{"formula": "hexagonal Co2P (cobalt phosphide)", "sg": "P-6", "xc": "r2SCAN meta-GGA", "bulk modulus [GPa]": 223}
{"formula": "ZrPt2Cu", "sg": "P4/mmm", "xc": "r2SCAN meta-GGA", "bulk modulus [GPa]": 203}